DFT results

Compound & Symmetry & Method & Remark & Enthalpy of formation [eV/atom] & measured \\
\hline
shcherbinaite (V2O5) & - & HSE06 & doubtful: it relaxed to a cell whose proportions differ from the given one's by over 8% & -2.36 & formation enthalpy -1552 kJ/mol (298 K) \\
tetragonal GaAl2P2Sb & No. 119 & LDA & doubtful: it includes the strain energy of another functional's geometry & -0.35 & - \\
triclinic Cd2Be4Se5S & No. 1 & r2SCAN & - & -0.86 & - \\
BaSrMg12Zn8 & P-6m2 & HSE06 & - & -0.12 & - \\
HfTi3CrN4 & Cm & SevenNet-l3i5 (machine-learned potential) & - & -1.39 & - \\
K2Li2HfSe4 & C2/m & OFR2 & doubtful: it includes the strain energy of another functional's geometry & -1.40 & - \\
tetragonal Co8Cu & No. 139 & r2SCAN & - & 0.02 & - \\
Mg2BrI3 & Pm & r²SCAN+rVV10 & - & -1.59 & - \\